First-principles data

At the r2SCAN level, protactinium hafnium nitride (PaHfN₂) (space group P4/mmm) shows a misfit strain for the best symmetry-preserving match to diamond(001) of 5.5 %, an area of the smallest commensurate cell on diamond(001) with at most 2% strain of 57 Å², a misfit strain ε on the diamond(001) substrate (optimal simple match with symmetry preserved) of 5.5 % and a misfit strain for the best simple match to diamond(001) of 5.5 %. According to r2SCAN+rVV10, cubic barium oxide (100) deposited on cubic silicon(100) has a shortest nearest-neighbor distance across the interface of 1.76 Å and an interfacial dipole energy of -4.10 eV. At the r2SCAN+rVV10 level, hexagonal carbon(0001) deposited on hexagonal silicon nitride (0001), fit 2 shows a shortest nearest-neighbor distance across the interface of 3.32 Å and an interfacial dipole energy of -0.398 eV. According to r2SCAN, the (001) face of zirconium tantalum carbide (ZrTa₂C₂) (space group Immm) has a work function Φ of 2.57 eV.